compound & case & theory & remark & result \\
\hline
Si(100)(2×1)-Br, one Br atop each dimer atom & etch step (*Si)2(*SiBr)SiBr + Cl(g) → (*Si)2SiBrCl + *SiBr• (Cl• breaking the Si-Si dimer bond), 1.18 nm² cell & r2SCAN+rVV10 & - & Si-Cl distance of the newly formed bond in the product 2.08 Å \\
Si₀.₅Ge₀.₅(100)-(2×1) slab with every dimer atom bonded to a single Cl & etch step (*Ge)2SiCl2 + Cl(g) → (*Ge)SiCl3 + *Ge• (Cl• breaking the Si-Ge back bond, from the Si side; once the site has reacted with 1 Cl2), at a site where one Si atom starts bonded to Cl at 2.03, Cl at 2.09, Ge at 2.37, Ge at 2.43 Å, 1.22 nm² cell & r2SCAN+rVV10 & includes the strain of a crowded layer; one random arrangement of the alloy; the path was followed in a higher electronic state & Si-Cl distance of the newly formed bond in the product 2.04 Å \\
α-quartz SiO₂(0001) with a bare, siloxane-reconstructed surface & etch step (*O)4Si + HCl(g) → (*O)3SiCl + *OH (HCl breaking the Si-O back bond), 1.44 nm² cell & r2SCAN+rVV10 & - & product Si-Cl bond length (new bond) 2.01 Å; product O-H bond length (new bond) 0.97 Å \\